First-principles data

* Mo<sub>3</sub>NbV<sub>2</sub>S<sub>12</sub>, 2D slab: DFT-PBE enthalpy of mixing from the two-dimensional end members MoVS<sub>4</sub> and MoNbS<sub>4</sub> of the same structure type 2.095 meV atom⁻¹
* InTe (space group R3m), sheet, 1 layer: PET-MAD-S 1.6+D3(BJ) (machine-learned potential) cleavage energy E<sub>cl</sub> 0.30 J m-2
* MgHg4S5 (space group Cm), In substituting for Hg (site 1 of 4), 1 in 12: DFT-PBE calculated energy gap between occupied and unoccupied states 0.000 eV
* HfZr<sub>2</sub>CN<sub>2</sub> (space group P3m1, no. 156), sulfur-for-nitrogen substitution (S<sub>N</sub>) (next to 3 Hf and 3 Zr), 25% S doping: DFT (LDA) density of electronic states g(E) within roughly 0.4 eV on either side of the Fermi level 0.351 states/eV per atom
* 2H Cu<sub>3</sub>Al martensite: PBE+D4 density of electronic states g(E) within roughly 0.2 eV on either side of the Fermi level 0.321 states/eV per atom
* SbI<sub>3</sub>Cl<sub>7</sub>F (space group P1, no. 1): PBE+D3(BJ) mass density 3.399 g/cm³, average distance from each atom to its closest neighbor 2.368 Å, unit cell dimension a 7.014 Å, b 7.146 Å, cell parameter along the c axis 7.634 Å, mean Cl NN distance 2.408 Å
* beta-H<sub>2</sub>NiO<sub>2</sub>, 2D slab, 1L: r2SCAN+rVV10 ionisation energy 2.88 eV
* TlGaAl<sub>2</sub> (space group P2/m, no. 10): DFT-PBE density of electronic states g(E) within roughly 0.4 eV on either side of the Fermi level 0.435 states/eV per atom
* β-CuGaO<sub>2</sub>(100) slab, d<sub>slab</sub> = 5.3 Å: DFT-PBEsol surface energy σ 0.54 J m-2
* Ti (space group P6/mmm), (11-20) surface, 4.5 Å film: DFT-PBE (remark: doubtful: it includes the strain energy of another functional's geometry) surface energy σ 2.13 J m-2 [measured: Ti (phase not stated): mean surface energy = 1.69 J/m² (at melting point)]
* TiMoCS (space group P-6m2): DFT-PBEsol density of electronic states g(E) within roughly 0.2 eV on either side of the Fermi level 0.458 states/eV per atom
* V<sub>2</sub>FeCo<sub>5</sub>N<sub>2</sub> (space group Fmmm, no. 69): DFT-PBEsol mass density 7.858 g/cm³, average distance from each atom to its closest neighbor 1.990 Å, unit cell dimension a 7.269 Å, b 7.317 Å, cell parameter along the c axis 7.635 Å, Fe–neighbour distance averaged over the 2 closest atoms 1.834 Å